{"formula": "Cu3Bi2", "sg": "P-3m1", "case": "sheet, 1 layer", "xc": "PBEsol+D3", "remark": "doubtful", "electronic density of states near the Fermi level (within about 0.2 eV) [states/eV per atom]": 0.347}
{"formula": "ordered TiGe0.5Si1.5", "sg": "C2", "xc": "WC", "electronic density of states near the Fermi level (within about 0.2 eV) [states/eV per atom]": 0.363}
{"formula": "Mg2ZnSi2", "sg": "P2/c", "case": "(001) surface plane, d_slab = 10.0 Å", "xc": "PBEsol", "electronic density of states near the Fermi level (within about 0.2 eV) [states/eV per atom]": 0.156}
{"formula": "Th2Al", "case": "thin film exposing the (101) face, thickness of about 11 Å, with substitution of the outermost Th by Sc", "xc": "PBEsol", "electronic density of states near the Fermi level (within about 0.2 eV) [states/eV per atom]": 1.217}
{"formula": "ZrCuSn2", "sg": "P4/nmm", "case": "(100) surface, 4.1 Å film", "xc": "vdW-DF-C09", "electronic density of states near the Fermi level (within about 0.2 eV) [states/eV per atom]": 0.457}
{"formula": "AlCu", "case": "thin film exposing the (100) face, ≈11-Å-thick layer", "xc": "WC", "remark": "doubtful", "electronic density of states near the Fermi level (within about 0.2 eV) [states/eV per atom]": 0.359}
{"formula": "FeCoNi", "sg": "C2/m", "xc": "r2SCAN", "electronic density of states near the Fermi level (within about 0.2 eV) [states/eV per atom]": 0.726, "degree of spin polarisation around E_F [%]": -63.84, "largest on-site spin moment [μB]": 2.655}
{"formula": "MgSnCTe", "sg": "R3m", "xc": "PBE", "electronic density of states near the Fermi level (within about 0.2 eV) [states/eV per atom]": 0.176, "mean Fermi speed [10⁵ m/s]": 2.917}
{"formula": "VWN2", "sg": "P-6m2", "xc": "PBE", "electronic density of states near the Fermi level (within about 0.2 eV) [states/eV per atom]": 0.494, "mean Fermi speed [10⁵ m/s]": 4.300, "polycrystalline shear modulus in the Voigt-Reuss-Hill approximation [GPa]": 224.4, "Hill Young's modulus E_H [GPa]": 555.1, "elastic tensor component C11 [GPa]": 659.8, "elastic tensor component C12 [GPa]": 175.4}
{"formula": "collapsed tetragonal CaFe2As2", "sg": "I4/mmm", "xc": "PBEsol", "electronic density of states near the Fermi level (within about 0.2 eV) [states/eV per atom]": 0.481}
{"formula": "ordered W0.5Mo0.5Te2", "sg": "Pmn21", "case": "free-standing 2D crystal, N = 4 layers", "xc": "LDA", "electronic density of states near the Fermi level (within about 0.2 eV) [states/eV per atom]": 0.267}
{"formula": "GaAlNAs", "sg": "P3m1", "xc": "optB88-vdW", "electronic density of states near the Fermi level (within about 0.2 eV) [states/eV per atom]": 0.146}
{"formula": "HfNbS4", "sg": "P2/m", "xc": "RPBE", "electronic density of states near the Fermi level (within about 0.2 eV) [states/eV per atom]": 0.388}
{"formula": "TiVC2", "sg": "R-3m", "case": "(10-10) surface plane, d_slab = 3.5 Å", "xc": "PBE", "electronic density of states near the Fermi level (within about 0.2 eV) [states/eV per atom]": 0.426}
{"formula": "Ir4Cd", "sg": "R-3m", "case": "(10-11) surface plane, d_slab = 4.7 Å", "xc": "PBEsol", "electronic density of states near the Fermi level (within about 0.2 eV) [states/eV per atom]": 1.249}
{"formula": "Ni2GaAl", "sg": "Fm-3m", "case": "(110) surface, 6.1 Å film", "xc": "WC", "electronic density of states near the Fermi level (within about 0.2 eV) [states/eV per atom]": 0.527}